Simulation summary

SrGeTeO6 (P312, trigonal) by evGW0@r2SCAN -> calculated direct band gap 6.541 eV